{"compound": "alpha-cristobalite SiO₂", "method": "PBEsol", "lattice constant a [Å]": 5.045, "experiment": "a = 4.971, c = 6.928 Å (α-cristobalite)"}
{"compound": "TiMo₂IrO₈", "space_group": "P2/m", "method": "TPSS", "calculated band gap [eV]": 0.00}
{"compound": "monoclinic GaAlO₃ (100) surface", "space_group": "C2/m", "system": "17.5 Å film", "method": "PBEsol", "ionization energy [eV]": 6.84}
{"compound": "PdNiSi₂ (001) surface", "space_group": "P2₁/m", "system": "17.5 Å film", "method": "PBE", "density of states within about 0.2 eV of the Fermi level [states/eV per atom]": 0.381}
{"compound": "rutile TiO₂ (110) surface", "space_group": "P4₂/mnm", "system": "13.0 Å film", "method": "PW91", "calculated smallest direct gap [eV]": 2.126, "experiment": "bulk TiO2 (rutile, P42/mnm): smallest direct gap = 3.2 eV"}
{"compound": "TiVS2", "space_group": "Pmc21", "system": "(010) surface, 17.4 Å film", "method": "LDA", "calculated band gap [eV]": 0.00}
{"compound": "TiCu", "system": "(001) film, about 12 Å thick, with Zr for the outermost Ti", "method": "PBE", "mean distance to the nearest neighbour [Å]": 2.626, "height between the outermost atoms [Å]": 10.48, "distance from a replaced site to the nearest atom of the rest of the film [Å]": 2.754}
{"compound": "spinel Si₂GeN₄", "method": "revPBE+D3", "remark": "doubtful: it includes the strain energy of another functional's geometry", "formation energy [eV per atom]": -0.62}
{"compound": "Co₂CSe (100) surface", "space_group": "Pmn2₁", "system": "8.3 Å film", "method": "PW91", "work function [eV]": 5.20}
{"compound": "wurtzite GaP", "space_group": "P63mc", "system": "(10-10) surface, 13.4 Å film", "method": "SCAN", "ionization energy [eV]": 5.50, "experiment": "GaP (F-43m): ionisation energy = 5.83 eV (photothreshold)"}
{"compound": "BiSbSeTe2", "space_group": "R3m", "method": "PET-MAD-S 1.6+D3(BJ) (machine-learned potential)", "bulk modulus [GPa]": 32}
{"compound": "CsKF₂ (110) surface", "space_group": "P4/mmm", "system": "5.7 Å film", "method": "PBEsol", "ionization energy [eV]": 5.23}
{"compound": "BGaAlP₃ (010) surface", "space_group": "Imm2", "system": "5.4 Å film", "method": "PBEsol", "surface energy [J/m²]": 1.07}
{"compound": "TiSn₂S₃Se₃", "space_group": "P3m1", "method": "PBE+D3(BJ)", "lattice constant a [Å]": 3.660, "lattice constant c [Å]": 17.58}
{"compound": "Nb₂Se₃ (010) surface", "space_group": "P2₁/m", "system": "6.9 Å film", "method": "r2SCAN", "work function [eV]": 4.95}
{"compound": "chalcopyrite MgSiAs2", "space_group": "I-42d", "system": "(110) surface, 10.5 Å film", "method": "PBEsol+D3(BJ)", "electron affinity [eV]": 4.28}
{"compound": "Al₂PAs", "space_group": "R3m", "system": "point defect V_Al× (next to 3 As and 1 P), 28-atom cell", "method": "PBEsol", "remark": "doubtful: the moment doesn't fit the electron count, so bands are partly filled on this k-mesh", "net spin moment of the cell [μB]": 1.146, "largest spin moment on one atom [μB]": 0.208}
{"compound": "chalcopyrite MgSiN2", "space_group": "I-42d", "system": "(110) surface, 6.5 Å film", "method": "HSE06@PBE", "ionization energy [eV]": 6.15}
{"compound": "Ag₄SSe", "space_group": "Amm2", "system": "point defect Bi_S, 1 in 4", "method": "LDA", "remark": "doubtful", "net spin moment of the cell [μB]": 0.000, "largest spin moment on one atom [μB]": 0.000}
{"compound": "zinc blende AlP (110) surface", "system": "7.7 Å film", "method": "PBE", "ionization energy [eV]": 5.78}
{"compound": "YScN₂ (110) surface", "space_group": "P4/mmm", "system": "11.8 Å film", "method": "PBE", "surface energy [J/m²]": 0.91}
{"compound": "Pd₂LiBi (110) surface", "space_group": "P4/mmm", "system": "9.7 Å film", "method": "PET-OMat-S (machine-learned potential)", "surface energy [J/m²]": 0.40}
{"compound": "V₃Mn (010) surface", "space_group": "Cmmm", "system": "6.4 Å film", "method": "PBE", "remark": "doubtful", "mean distance to the nearest neighbour [Å]": 2.444, "distance between the film's outermost nuclei [Å]": 4.224, "shortest distance between two atoms [Å]": 2.399}
{"compound": "TaAsBr", "system": "neutral Br vacancy in a sheet, 36-atom cell", "method": "r2SCAN", "calculated gap between filled and empty levels [eV]": 0.000}
{"compound": "InGaAlAs₃", "space_group": "P3m1", "method": "PBEsol", "lattice constant a [Å]": 4.106, "lattice constant c [Å]": 10.09, "density [g/cm³]": 4.918, "mean distance to the nearest neighbour [Å]": 2.481, "shortest distance between two atoms [Å]": 2.446}
{"compound": "AlGa₃Sb₄", "space_group": "P-43m", "method": "PBE0", "calculated band gap [eV]": 1.61}
{"compound": "Ti₂PtNiGe₂", "space_group": "R3m", "method": "LDA", "hole mass (harmonic mean over directions) [m_e]": 1.040}
{"compound": "RbAuBr3", "space_group": "C2/m", "system": "(010) surface, 11.2 Å film", "method": "PBEsol+D3", "remark": "doubtful: it includes the strain energy of another functional's geometry", "surface energy [J/m²]": 0.31}
{"compound": "TiSiO₄ (010) surface", "space_group": "Cmmm", "system": "12.7 Å film", "method": "SevenNet-0 (machine-learned potential)", "surface energy [J/m²]": 0.78}
{"compound": "SnSiGe₂", "space_group": "R3m", "system": "point defect V_Sn×, 28-atom cell", "method": "PBEsol", "mean outward shift of the defect site's first shell of neighbours [Å]": -0.541, "largest shift of a host atom [Å]": 0.691}
{"compound": "PtSTe", "space_group": "P-3m1", "system": "point defect Bi_Te, 1 in 8", "method": "r2SCAN+D3(BJ)", "density of states within about 0.4 eV of the Fermi level [states/eV per atom]": 0.402}
{"compound": "YZnPO (11-20) surface", "space_group": "R-3m", "system": "3.8 Å film", "method": "PBE", "electron affinity [eV]": 2.59}